{"compound": "Zr3Te", "space_group": "I-4, #82", "method": "DFT (PBEsol)", "bulk modulus B [GPa]": 116}
{"compound": "copper aluminum disulfide", "space_group": "Pmn2_1, #31", "method": "SevenNet-0 (machine-learned potential)", "bulk modulus B [GPa]": 39, "lab value": "CuAlS2 (chalcopyrite, I-42d): bulk modulus = 99 GPa"}
{"compound": "Cr13CoIr2", "space_group": "P4/mmm", "system": "on the lattice of Fe13CoIr2", "method": "DFT (PBEsol)", "remark": "doubtful", "bulk modulus B [GPa]": 254}
{"compound": "Tl2ScYSe4", "space_group": "P2/m, #10", "method": "DFT (PBEsol)", "bulk modulus B [GPa]": 47}
{"compound": "IrHfSb", "space_group": "P-42m, #111", "method": "PET-OMat-S (machine-learned potential)", "bulk modulus B [GPa]": 144}
{"compound": "LaTlS2", "space_group": "Imma", "method": "DFT (PBEsol)", "bulk modulus B [GPa]": 52}
{"compound": "TaHf2S5Te", "space_group": "P3m1, #156", "method": "r2SCAN+rVV10", "bulk modulus B [GPa]": 37}
{"compound": "AgBiOSe", "space_group": "P4/nmm", "method": "SevenNet-l3i5 (machine-learned potential)", "bulk modulus B [GPa]": 71}
{"compound": "MgZrIrIn", "space_group": "F-43m", "method": "SevenNet-0 (machine-learned potential)", "bulk modulus B [GPa]": 138}
{"compound": "Cd3SbI3", "space_group": "Pm-3m, #221", "method": "optB88-vdW", "bulk modulus B [GPa]": 37}
{"compound": "ZnAu6La2", "space_group": "P-3m1, #164", "method": "hybrid DFT (HSE06)", "bulk modulus B [GPa]": 90}
{"compound": "Mo2Ru2Nb3", "space_group": "R-3m, #166", "method": "DFT (r2SCAN)", "bulk modulus B [GPa]": 240}
{"compound": "Nb3TaC2N2", "space_group": "P3m1, #156", "method": "MACE-MPA-0 (machine-learned potential)", "bulk modulus B [GPa]": 336}
{"compound": "AlRh2Pt3", "space_group": "Cmmm, #65", "method": "SevenNet-0 (machine-learned potential)", "bulk modulus B [GPa]": 185}
{"compound": "TiNiZn4Cd2", "space_group": "P4/mmm", "method": "MACE-MPA-0 (machine-learned potential)", "remark": "doubtful: it relaxed to a cell whose proportions differ from the given one's by over 8%", "bulk modulus B [GPa]": 91}
{"compound": "Ru3Ti", "space_group": "Pm-3m, #221", "method": "HISS", "bulk modulus B [GPa]": 298}
{"compound": "Pd2ZrZn", "space_group": "P6_3/mmc, #194", "method": "PET-OMAD-S (machine-learned potential)", "bulk modulus B [GPa]": 143}
{"compound": "SnBePSb", "space_group": "Cc, #9", "method": "hybrid DFT (HSE06)", "bulk modulus B [GPa]": 65}
{"compound": "Ir3FeTa4", "space_group": "I4/mmm, #139", "method": "DFT (r2SCAN)", "bulk modulus B [GPa]": 280}
{"compound": "Sn3Ge3SeS3Te2", "space_group": "P1, #1", "system": "P1 ordered phase, 50% dissimilar pairs", "method": "PET-OMAD-S (machine-learned potential)", "bulk modulus B [GPa]": 40}
{"compound": "Nb2MoRu", "space_group": "P4/mmm", "method": "DFT (r2SCAN)", "bulk modulus B [GPa]": 239}
{"compound": "CaMnF6", "space_group": "Fm-3m", "method": "SevenNet-0 (machine-learned potential)", "bulk modulus B [GPa]": 57}
{"compound": "CuCoMnV", "space_group": "Pmmm, #47", "method": "DFT (PBEsol)", "remark": "doubtful", "bulk modulus B [GPa]": 206}
{"compound": "Ta2IrNi8", "space_group": "C2/m", "method": "PET-OMat-S (machine-learned potential)", "bulk modulus B [GPa]": 218}
{"compound": "HfVSb", "space_group": "I4/mmm", "method": "DFT (PBEsol)", "bulk modulus B [GPa]": 136}
{"compound": "rocksalt gallium antimonide", "method": "AM05", "bulk modulus B [GPa]": 65, "lab value": "GaSb (F-43m): bulk modulus = 57.4 GPa (single crystal, 302 K, from single-crystal elastic constants)"}
{"compound": "InMn2CuS4", "space_group": "I-42m, #121", "method": "SevenNet-0 (machine-learned potential)", "bulk modulus B [GPa]": 56}
{"compound": "Hf2NbCr3N6", "space_group": "P3m1, #156", "method": "PET-OMat-S (machine-learned potential)", "bulk modulus B [GPa]": 211}
{"compound": "Sc2IrCo", "space_group": "P4/mmm", "method": "PET-OMat-S (machine-learned potential)", "bulk modulus B [GPa]": 138}
{"compound": "Pt5V", "space_group": "P4/mmm, #123", "method": "PET-OMat-S (machine-learned potential)", "bulk modulus B [GPa]": 230}
{"compound": "AlWTa2", "space_group": "P4/mmm, #123", "method": "DFT-LDA", "bulk modulus B [GPa]": 218}
{"compound": "CuCoTi2", "space_group": "P4/mmm, #123", "method": "EAM (force field)", "bulk modulus B [GPa]": 121}